Calculated properties

DFT (r2SCAN) gives wolframite-type GaTaO4 (P2/c) a ρ_calc of 8.19 g/cc, a decomposition energy (negative if stable) of -17 meV per atom and an E_coh of 6.34 eV/atom.